Computed values

Task: estimate the r²SCAN ΔSCF on r²SCAN+rVV10 geometries result for a surface Ta atom (bonded to 5 N, and to Cl of the adsorbate; 0.6 Å below the adsorbate-free surface's top heavy atom; one of 3 alike) beside intact adsorbed SiHCl3 on TaN(100) (cubic, clean, distorted) (θ = 0.65 nm⁻²) (remark: its lab check passed, but had no case like this; the thin slab distorts; the surface is metastable, as it has a lower form; partly dissociated, with a bond stretched by over 18%; the slab is probably too thin, so it may be 0.4 eV off; at best metastable, as a reacted form is lower).
Answer: Ta 4f7/2 chemical shift referenced to the substrate's own Ta 4f7/2 line -0.02 eV, initial-state contribution to the Ta 4f7/2 core-level shift relative to the substrate peak -0.12 eV and Ta 4f7/2 XPS shift due to final-state effects, measured from the substrate's own peak 0.10 eV

Task: estimate the RPBE on r²SCAN geometries result for migration of the Ir interstitial in cubic hafnium(IV) carbide in Fm$\bar{3}$m, #225 (remark: not checked against measurements).
Answer: activation energy for migration in three dimensions 1.77 eV, solution energy at the highest saddle point, relative to bulk Ir 9.45 eV, true interstitial energy above the ground-state configuration on a host lattice site 0.88 eV and migration barrier for purely interstitial diffusion, without occupying a host lattice site 0.89 eV

Task: estimate the HSE06 result for a C vacancy with added 4 H near the interface of nitrided SiO2 on the polar faces of 4H-SiC (nitrided SiO$_2$/4H-SiC interface 1 (Si face, (0001)), 3.8 Å into the 4H-SiC) (remark: one site in one model; not checked against measurements).
Answer: passivation reaction energy referenced to H$_2$ molecules, with the Fermi level at midgap of 4H-SiC (negative = exothermic) -0.39 eV

Q: What does r²SCAN on rescaled RPBE geometries give for the Br interstitial (Br$_{\mathrm{i}}$) in cubic cobalt metal in Fm$\bar{3}$m, #225 (FM host, most favourable site, Br delivered from HBr with H$_2$ given off) (remark: not checked against measurements; the small cell strains the interstitial, raising its energy; this functional tends to overestimate metals' moments)?
A: The heat of solution without zero-point correction is 7.61 eV and the solution energy including RPBE zero-point energy is 7.62 eV.

Q: What does HSE06 give for interstitial H in amorphous Ga-Sn-Zn oxide (Ga:Sn:Zn = 1:2:4) (remark: a learned potential made the glass; not checked against measurements)?
A: The standard deviation over sites of the energy difference ΔE (hydroxyl adjacent to two trapped electrons minus hydride) at charge -1 is 0.43 eV.

Q: What does rev-vdW-DF2 on r²SCAN+rVV10 geometries give for the reaction Si-CH3 + H2S → Si-SH + CH4 of one molecule with one Si-CH3 bond in non-crystalline SiC hydrogenated to 42 at.% H (cell formula Si$_{40}$C$_{44}$H$_{60}$) (single typical site, bond length 1.89 Å, first shell of target Si: 4 C, of leaving C: 3 H and 1 Si, angles to the bond at C: 111°, 111°, 112°) (remark: not checked against measurements; the glass is a bond-switching model)?
A: The energy of the molecular precursor state relative to the gas-phase molecule plus the empty glass is 0.86 eV.

Task: estimate the LC-ωPBE-D3(BJ)/SMD//B3LYP-D4 result for the aqueous cleavage of the Si-N bond of SiF3-NHSi(CH3)3 (a cluster model of SiCN) by water (helped by H3PO4) (3 further explicit waters, etchant at 1 mol/L, associative path) (remark: this method missed its lab check; ωB97M-V's Si-N barriers are far below those from measured etch rates).
Answer: largest free energy barrier at 25 °C measured from the reactants or any preceding minimum 65.4 kJ/mol and per-bond log10 TST rate (rate in s⁻¹) for 1 M etchant at T = 25 °C 1.3

Task: estimate the r2SCAN result for the recoil ejection of HfF from the surface of reconstructed clean m-HfO$_2$(001) surface, subsequently with O exchanged for 2 F (11.4 per nm²) (outward normal kick, whole HfF moiety with shared ligands, anchored by 2 Hf-O, 4 Hf-F and 1 F-Hf bonds, Hf 1.22 Å below the highest atom, 1.06 nm² cell, 0 K) (remark: not checked against measurements).
Answer: energy to remove a neutral HfF fragment to infinity without any relaxation 22.33 eV